Calculated properties

compound  space group  system  functional  result
CoInGaO4  Imma  -  r²SCAN+U  rms displacement at 298 K (Co, a) 0.071 Å; rms displacement at 298 K (Co, b) 0.073 Å; rms displacement at 298 K (Co, c) 0.068 Å; rms displacement at 298 K (In, a) 0.068 Å; rms displacement at 298 K (In, b) 0.058 Å; rms displacement at 298 K (In, c) 0.065 Å
NaInW2O8  P2/c  holes  r²SCAN+SOC  Seebeck coefficient at 300 K (doping 1e+18 per cm³) 720 μV/K; Seebeck coefficient at 300 K (doping 1e+19 per cm³) 521 μV/K; Seebeck coefficient at 300 K (doping 1e+20 per cm³) 324 μV/K; Seebeck coefficient at 300 K (doping 1e+21 per cm³) 131 μV/K